When Hf₄RhPd (#65) is calculated with DFT (PBEsol), the density of states within about 0.2 eV of the Fermi level is 0.624 states/eV per atom.
When the CaAu₃Sn₃ (010) surface (#11) (7.0 Å film) is calculated with r2SCAN+SOC, the density of states within about 0.2 eV of the Fermi level is 0.272 states/eV per atom.